DFT results

compound & space group & method & remark & result & measured \\
\hline
KPdAu3C6N6 & P312 & vdW-DF2 & doubtful: it includes the strain energy of another functional's geometry & formation energy per atom 0.10 eV/atom & - \\
rhombohedral CaI$_{6}$KNaSr & R3 & HSE06+BSE & - & BSE refractive index at 589 nm 2.066 & - \\
cubic PtTa & Pm$\bar{3}$m & HSE12 & - & calculated band gap 0.00 eV & PtTa (phase not stated): band gap = 0 eV (a metal, no gap) \\
TaB2F8 & C2/m & rev-vdW-DF2 & - & mean atomic volume 13.7 Å³/atom & - \\